Simulation summary

Q: What does DD-RSH-CAM give for interstitial gold in rutile (titania) (remark: a lower state may be missing; spin-orbit coupling matters here, and is left out; less sure for a partly filled d or f shell; a charge may not be stable; this method missed its lab check)?
A: The E(+3/+2) - E_VBM is 2.21 eV, the E_CBM - E(+3/+2) is 1.87 eV, the E(+2/+1) - E_VBM is 2.26 eV and the E_CBM - E(+2/+1) is 1.82 eV.

Task: estimate the hybrid DFT (HSE06) result for interstitial Ru in HfSiO4 [I41/amd] (remark: a lower state may be missing; less sure for a partly filled d or f shell; the carriers may be the host's own; a charge may not be stable; the host's gap may be too narrow; this method missed its lab check).
Answer: E(-2/-4) - E_VBM 6.71 eV and E_CBM - E(-2/-4) 0.51 eV

Task: estimate the DD-RSH-CAM result for a phosphorus-for-gallium substitution in ordered Ga0.125Al0.875N [Cm, no. 8] (ordered alloy).
Answer: E(+2/0) - E_VBM 4.59 eV and E_CBM - E(+2/0) 1.40 eV

Q: What does r2SCAN+rVV10 give for intralayer Hf interstitial in free-standing monolayer 1T-HfS2 (remark: such values missed their lab check)?
A: The E(+2/+1) - E_VBM is 0.98 eV, the E_CBM - E(+2/+1) is 0.65 eV and the CTL (+2/+1) w.r.t. vacuum is -5.73 eV.

Q: What does hybrid DFT (HSE06) give for interstitial O in amorphous InGaZnO4 of low density (5.24 g/cm³) (at a site where it rests at charge 0 as a peroxide ion, with O bonded to Zn at 2.11 Å, In at 2.21 Å, and O bonded to Ga at 1.90 Å, In at 2.25 Å) (remark: a learned potential made the glass; not checked against measurements, and a related check on crystals missed; one site in one model)?
A: The E(0/-2) - E_VBM is 1.39 eV.

Q: What does DD-RSH-CAM + a hydrogenic model with r2SCAN's band mass give for Sn on In's site in zinc-blende InP [F-43m] (remark: this method missed its lab check)?
A: The E(+1/0) - E_VBM is 1.45 eV and the E_CBM - E(+1/0) is 0.00 eV.

Task: estimate the DFT (r2SCAN) result for C on O's site next to a vacancy of O in monoclinic HfO2 [P21/c] (in its lowest form at each charge) (remark: its two charges lie on unlike sites or axes; not checked against measurements).
Answer: E(-1/-2) - E_VBM 4.08 eV, ∂(ε(-1/-2) − E_VBM)/∂P 9 meV/GPa and d[E_C − ε(-1/-2)]/dP -3 meV/GPa

Q: What does hybrid DFT (HSE06) give for a zirconium-for-molybdenum substitution in 2H-molybdenum diselenide (remark: less sure for a partly filled d or f shell; a lower state may be missing)?
A: The E(0/-1) - E_VBM is 0.25 eV and the E_CBM - E(0/-1) is 1.17 eV.